{"formula": "orthorhombic TiW3B4", "sg": "Pmm2, no. 25", "xc": "HSE06", "calculated band gap [eV]": 0.00}
{"formula": "orthorhombic dicobalt nitride", "sg": "Pnnm, no. 58", "case": "+1.8% shear strain between [010] and [100]", "xc": "HISS", "remark": "doubtful: it relaxed to a cell whose proportions differ from the given one's by over 8%", "calculated band gap [eV]": 0.00}
{"formula": "MgAgAs-type TiPtGe", "xc": "DD-r2SCANH", "calculated band gap [eV]": 1.38}
{"formula": "rhombohedral magnesium hafnate", "sg": "R32, no. 155", "xc": "DSH", "calculated band gap [eV]": 7.08}